DFT results

## La3NbO7 [Pnma, no. 62], free holes
r²SCAN+SOC results
peak relaxation-time-normalized power factor at 300 K: 8.5 ×10¹⁰ W/(m K² s)
peak relaxation-time-normalized power factor at 600 K: 13 ×10¹⁰ W/(m K² s)
peak relaxation-time-normalized power factor at 900 K: 14 ×10¹⁰ W/(m K² s)

## Ag3TaTe4 [P-43m], electrons
r²SCAN+SOC results
remark: The undoped crystal's own electrons and holes change the coefficient by 10 μV/K or more up to 10¹⁸ per cm³ at 900 K, and the second set's often at heavier doping and lower temperature too. Those values hang on the gap, and on giving electrons and holes the same relaxation time. r2SCAN usually makes a gap too narrow. HSE06 gives these bands a gap of 1.75 eV
peak relaxation-time-normalized power factor at 300 K: 12 ×10¹⁰ W/(m K² s)
peak relaxation-time-normalized power factor at 600 K: 22 ×10¹⁰ W/(m K² s)
peak relaxation-time-normalized power factor at 900 K: 25 ×10¹⁰ W/(m K² s)

## AgNbO3 [Cmcm, no. 63], electron transport
r²SCAN+SOC results
highest power factor normalised by the relaxation time at 300 K with a Seebeck coefficient of magnitude no less than 100 microvolts per K: 21 ×10¹⁰ W/(m K² s)

## elpasolite Rb2NaAlF6 [Fm-3m], electrons
HSE06+SOC results
peak relaxation-time-normalized power factor at 300 K: 2.9 ×10¹⁰ W/(m K² s)
peak relaxation-time-normalized power factor at 600 K: 8.2 ×10¹⁰ W/(m K² s)
peak relaxation-time-normalized power factor at 900 K: 15 ×10¹⁰ W/(m K² s)